Simulation summary

When H/Ni(100) (ferromagnetic) (1.8 hydrogen atoms per square nanometre, energetically most favourable site) is calculated with rev-vdW-DF2, the h_H above the clean-surface top atomic plane is 0.64 Å, the minimum H–Ni interatomic distance is 1.84 Å, the partial charge on H from Bader analysis is -0.22 e and the change in the total magnetic moment of the slab is -0.4 μ_B.
We ran rev-vdW-DF2 on H occupying a single Si vacancy 3.1 Å below the δ-Ni$_{2}$Si(100) surface with Ni termination (b < a < c convention, H at the vacancy's side, vacancy formation taken into account) and found that its h_H above the clean-surface top atomic plane is -3.61 Å, its H off-centering distance is 1.12 Å, its minimum H–Ni interatomic distance is 1.73 Å, its partial charge on H from Bader analysis is -0.15 e and its maximum host-atom displacement is 0.24 Å.